DFT results

Compound & Space group & Theory & Vibrational contribution to the free energy at 50 K [meV per atom] & Vibrational contribution to the free energy at 100 K [meV per atom] & Vibrational contribution to the free energy at 200 K [meV per atom] & Vibrational contribution to the free energy at 298 K [meV per atom] & Vibrational contribution to the free energy at 600 K [meV per atom] & Vibrational contribution to the free energy at 1000 K [meV per atom] \\
\hline
CuCoSnS$_4$ & Imma & r2SCAN meta-GGA & 43 & 41 & 28 & 5 & -106 & -311 \\
PbSe$_2$O$_5$ & P2$_1$/c & r2SCAN meta-GGA & 58 & 54 & 37 & 13 & -100 & -305 \\
Gd$_3$Bi$_5$O$_{12}$ & I-43m & r2SCAN meta-GGA & 51 & 48 & 33 & 10 & -101 & -304 \\
Ca$_2$Ag$_3$TaO$_6$ & C2/m & r2SCAN meta-GGA & 54 & 51 & 36 & 14 & -94 & -294 \\
anti-PbCl2-type Cs$_2$S & - & r2SCAN+rVV10 & 13 & 3 & -34 & -82 & -274 & -589 \\
C$_{10}$H$_6$CaN$_4$O$_4$ & I4$_1$/amd & r2SCAN+rVV10 & 178 & 176 & 170 & 159 & 106 & -5 \\
Ba5P9 & Fdd2 & r2SCAN+rVV10 & 33 & 27 & 6 & -27 & -168 & -414 \\
BaMnSiSe$_4$ & P2$_1$/m & r2SCAN+rVV10 & 28 & 22 & -3 & -38 & -190 & -449 \\
itsiite (Ba$_2$CaSi$_4$B$_2$O$_{14}$) & - & r2SCAN meta-GGA & 95 & 94 & 86 & 73 & 1 & -145 \\
Mg$_3$BN$_3$ & P4/mmm & r2SCAN meta-GGA & 87 & 86 & 80 & 68 & -2 & -147 \\
TeSe$_2$ & P2$_1$ & r2SCAN+rVV10 & 20 & 12 & -17 & -58 & -227 & -511 \\
ScNbIr2Bi2 & Pmn21 & r2SCAN meta-GGA & 27 & 22 & 1 & -31 & -174 & -424 \\